Computed values

Ru2NiGa2 (I4mm), on the lattice of Ru2NiAl2
functional: r2SCAN meta-GGA
calculated E_gap: 0.0 eV

In2Al3As4Sb (I-4m2, no. 119)
functional: HSE06 hybrid DFT
calculated E_gap: 1.4 eV

BNH5F (Cmc2_1, no. 36)
functional: r2SCAN+D3(BJ)
calculated E_gap: 6.7 eV

Cd3HgTe4 (Fmm2, no. 42), +1.5% uniaxial strain along [110]
functional: evGW0@r2SCAN
calculated E_gap: 1.0 eV
experiment: Cd0.75Hg0.25Te (alloy, F-43m): optical gap 1.03 eV (film, electrodeposited, annealed at 300 C, optical absorption)

1T-HfS2 (P-3m1, no. 164), -1% uniaxial strain along [0001]
functional: HSE12
calculated E_gap: 2.2 eV
experiment: unstrained HfS2 (P-3m1): band gap 1.96 eV (indirect)

Ti3S4SeTe (P3m1), on the lattice of Hf3S4SeTe
functional: HSE06+D3(BJ)
calculated E_gap: 0.0 eV

NbWMoS6 (P3m1, no. 156), +3% uniaxial strain along [11-20]
functional: MS-B86bl
calculated E_gap: 0.0 eV

MgCdHg2Se4 (R3m), R3m order with 10% unlike pairs
functional: N12
calculated E_gap: 0.0 eV

KAgC2N2 (R-3m, no. 166), -2% uniaxial strain along [1-100]
functional: HSE06 hybrid DFT
calculated E_gap: 4.6 eV

ZrTiTe4 (P2/m, no. 10), -1.2% biaxial strain in the (100) plane
functional: HSE06+D3(BJ)
calculated E_gap: 0.0 eV

AgAuAl2S4 (P222_1, no. 17), on the lattice of AgAuGa2S4
functional: r2SCAN0
calculated E_gap: 3.3 eV

MgZn6S6Se (R3m, no. 160), +2% biaxial strain in the (0001) plane, other dimensions held
functional: HSE06 hybrid DFT
calculated E_gap: 2.7 eV

Co2Al3 (P-3m1, no. 164)
functional: DFT (PBEsol)
calculated E_gap: 0.0 eV

PtCo3 (Pm-3m), -2.4% biaxial strain in the (110) plane
functional: TM
calculated E_gap: 0.0 eV

Cs2NaSbO4 (I-4, no. 82), at 1.5 GPa
functional: DFT (PBEsol)
calculated E_gap: 2.8 eV

W2S2SeTe (P3m1, no. 156), -3% biaxial strain in the (0001) plane
functional: PBE0@PBE
calculated E_gap: 1.9 eV

Hg2CdTe3 (I4/mmm, no. 139), on the lattice of Hg2ZnTe3
functional: HSE06 hybrid DFT
calculated E_gap: 0.0 eV

V2Sn3S10 (C2/m, no. 12), on the lattice of V2Sn3Se10
functional: HSEsol
calculated E_gap: 0.5 eV

FeRh4AuGa2 (P4/mmm, no. 123), +3% biaxial strain in the (001) plane
functional: HSE06 hybrid DFT
calculated E_gap: 0.0 eV

tetragonal scheelite LuNbO4
functional: HSE06 hybrid DFT
calculated E_gap: 5.5 eV

Ti4CoGa3 (P4/mmm)
functional: HSE06 hybrid DFT
calculated E_gap: 0.0 eV

LaCN2F (Cmcm, no. 63)
functional: r2SCAN+SOC
calculated E_gap: 3.1 eV

In2Ga5As5Sb2 (R3m), at 4 GPa
functional: HSE06 hybrid DFT
calculated E_gap: 0.4 eV

C6H6O4 (P21)
functional: DFT-LDA
calculated E_gap: 3.4 eV